Calculated properties

SiO₂ (amorphous, surface OH: 4.1 nm⁻²), band of the Si-O stretch of OH bonded to Si (mixed with the motion of the slab's own bonds; the lower in wavenumber of 2 such; one mode per cell) at the reacting site before the step O-H* + O-HfI3* → (O)2HfI2* + HI (earlier: HfI4 binds at O-H and loses I as HI), 1.5 nm² cell | r2SCAN+rVV10 (remark: one small patch, and a learned potential made the glass) | mean length of the bonds involved in the stretch 1.615 Å | bond-projected interatomic force constant in Cartesian coordinates 28.7 eV/Å² | relative weight of the specified vibration in the band 66 %